Compound; Symmetry; System; expt.; Theory; Remark; Calculated smallest direct gap [eV]
SrPb2Te3; P-3m1; (11-20) surface, 11.5 Å thick; -; DFT-HSE06; -; 1.367
CsPb2Cl5; Immm; (100) surface, 6.5 Å thick; -; DFT-HSE06; -; 4.192
AuTlS2; P4/mbm; (100) surface, 3.7 Å thick; -; HISS+SOC; -; 1.882
NaTl2AlF6; Fm-3m; -; -; DFT-HSE06; -; 5.679
SnGeBi2Se5; Cm; (010) surface, 8.7 Å thick; -; DFT-r2SCAN; -; 0.590
Bi2STeI2; Pm; sheet, 2 layers; -; HISS+SOC; -; 0.948
MoSi3C4; Cm; (010) surface, 4.6 Å thick; -; HISS; doubtful; 0.612
CdO; P63/mmc; (11-20) surface, 9.6 Å film; CdO (Fm-3m): smallest direct gap 2.29 eV (polycrystal, optical, degenerate n-type, annealed at 1000 C, Burstein-shifted, photocurrent spectroscopy); DFT-HSE06; -; 1.878
ordered CuTe0.5Se1.5; Cc; (010) surface, 17.1 Å thick; -; WC; -; 0.261
KLiCrO4; I-4; (100) surface, 5.5 Å thick; -; HSE12s; -; 4.951
LiSrP; P-6m2; (11-20) surface, 10.6 Å thick; -; DFT-r2SCAN; -; 0.744
HgSbP; P3m1; (11-20) surface, 3.8 Å film; -; DFT-HSE06; -; 1.276